Computed values

- hydrogen interstitial (H_i) in a-In-Ga-Zn-O with In:Ga:Zn = 2:1:3, mean across sites: HSE06 (relaxed in HSE06) + transition-state theory with r2SCAN prefactors (remark: a learned potential made the glass; not checked against measurements; only 11 of 28 sites gave a value; in r2SCAN it would probably ionise first at some sites; a larger cell would probably lower r2SCAN's barrier at most sites) log10 of the lowest-barrier hop's rate per second (charge -1, from H on metal to a hydroxyl, at 100 °C) 0.5
- CuAu-I ordered InGaAs2 in P-4m2, Si on Ga's site next to a vacancy of In, In and Ga in alternate (001) planes (the real alloy is mostly random), charge 0, C1 symmetry, local vibrational mode: the 2nd highest of 3: HSE06 at r2SCAN's lattice harmonic wavenumber (64-site cell, one k-point) 351 cm-1
- silicon in Fd-3m, Au interstitial at the interstitial-type Frank partial dislocation, Burgers vector 1/3⟨111⟩, line along ⟨110⟩, fault plane (111), core structure: 5/7 ring, with every atom fourfold, one defect per 15.4 Å of line: HSE06 on r2SCAN geometries (remark: the same calculation in r2SCAN missed its lab check) binding energy to the dislocation (positive if they attract, charge +1) 1.98 eV, binding energy to the dislocation (positive if they attract, charge 0) 2.38 eV
- amorphous In-Zn-O with In:Zn = 1:3, Zn atom (bonded to 4 O; 3.40 Å from the defect) at an O vacancy holding one H (charge +1; as H on metal; the missing O was bonded to 1 In and 3 Zn; nearest metals In at 1.8 Å, Zn at 2.1 Å, Zn at 2.2 Å, Zn at 2.2 Å and In at 3.3 Å): LAK on r2SCAN geometries (remark: such values missed their lab check; a learned potential made the glass) quadrupole coupling C_Q of ⁶⁷Zn 15.7 MHz
- interstitial H near the amorphous Al2O3/β-Ga2O3(-201) interface, 4.3 Å into the β-Ga2O3 from interface 1, bonded to 1 O at charge +1, bonded to 2 Ga at charge -1: HSE06 (remark: one site in one model) net spin moment (charge state +1) 0.00 μB, length of the H atom's shortest bond, to O (charge state +1) 0.965 Å, intrinsic atomic orbital (IAO) charge of the H atom (charge state +1) 0.38 e
- Ga–N bond cleavage in Ga(OH)2(H2O)-NHGa(OH)2(H2O) (GaN cluster model) by two HF molecules in aqueous solution, 3 more waters included explicitly, 1 mol dm⁻³ etchant with its components already associated, metal first takes up the new ligand: ωB97M-V/C-PCM//B3LYP-D4 (remark: this method missed its lab check; includes the metal's uptake of water; the metal may hold too few waters; forms with a further bridge, which can be much lower, were left out) Gibbs energy of the first intermediate relative to the separated reactants (with the bond whole and a new group other than water on the metal, 25 °C) -43.7 kJ/mol, Gibbs energy of the second transition state relative to the separated reactants (Ga-F forms, 25 °C) -20.2 kJ/mol
- the reaction NH3* → NH2* + H* on Mo(321) precovered with 2.7 CH2CHCH2 per nm², 1.11 nm² cell: r2SCAN+rVV10//rev-vdW-DF2 (remark: the same calculation in rev-vdW-DF2 missed its lab check on clean surfaces' barriers; any barrier to entering the layer is left out) energy of the transition state relative to the gas-phase reactant -0.32 eV
- zinc-blende indium phosphide, technetium replacing indium (Tc_In), net charge 0 e: r2SCAN Bader charge of P (mean over 4 atoms 2.3 Å from the defect's centre) -0.68 e, Bader charge of In (mean over 11 atoms 4.1 Å from the defect's centre) 0.80 e, Bader charge of P (mean over 4 atoms 4.9 Å from the defect's centre) -0.82 e
- amorphous Ga-Zn oxide (Ga:Zn = 5:1), Ga atom (bonded to 4 O at 1.85 to 1.86 Å), defect-free, quenched sample 7: r2SCAN (remark: such values missed their lab check; a learned potential made the glass) quadrupole coupling C_Q of ⁷¹Ga -9.4 MHz, field-gradient asymmetry η 0.69
- monoclinic HfO2 in P21/c, Al on Hf's site next to In on Hf's site, charge -1, spin 1/2, about C1 symmetry, nucleus: Hf with 7 O at 2.04 to 2.25 Å, 6.69 Å from the atom with the most spin: DD-PBE0 on HSE06 geometries (remark: this charge is never the stable one; the isotropic part lacks core polarization) isotropic ¹⁷⁷Hf hyperfine coupling a 1.39 MHz, axial ¹⁷⁷Hf hyperfine coupling b (A∥ = a + 2b) 0.20 MHz
- (001) silicon with HfO2 over an interlayer of SiO2, Si atom (bonded to 3 O at 1.66 to 1.69 Å and 1 Hf at 2.75 Å; 1.5 Å from the defect's centre; 0.9 Å into the amorphous SiO2 from the SiO2/HfO2 interface nearest the channel's upper face) at an O vacancy (charge 0; 0.5 Å into the amorphous SiO2 from the SiO2/HfO2 interface nearest the channel's upper face) in a stack: PBEsol ΔSCF on HSE06 geometries (remark: atoms' shifts narrowly missed their lab check; one small model of the interface; the frozen core made Si's shifts 12% too large in test molecules; includes this model's interface dipole) core-level Si 2p binding-energy shift (relative to the mean line inside the Si without the defect) 1.49 eV, initial-state part of the Si 2p shift (relative to the mean line inside the Si without the defect) 0.06 eV, final-state (screening) part of the Si 2p shift (relative to the mean line inside the Si without the defect) 1.43 eV
- Si–N bond cleavage by H3PO4 at SiF2-NH in the SiF2NH(SiH2NH)3 ring (silicon nitride cluster model) in aqueous solution, 3 additional explicit water molecules, 1 M etchant, associative mechanism, second alternative to the lowest pathway found: ωB97M-V/SMD//B3LYP-D4 (remark: this method missed its lab check; ωB97M-V's Si-N barriers are far below those from measured etch rates) Gibbs energy barrier at 25 °C (largest rise from the reactants or any minimum reached first) 61.1 kJ/mol